Calculated properties

amorphous InGaZnO4 of low density (5.53 g/cm³), O atom (bonded to 3 In and 1 Zn at 2.04 to 2.28 Å), defect-free, quenched sample 4 by r2SCAN with semicore states (remark: such values missed their lab check; a learned potential made the glass) => quadrupole coupling C_Q of ¹⁷O 3.49 MHz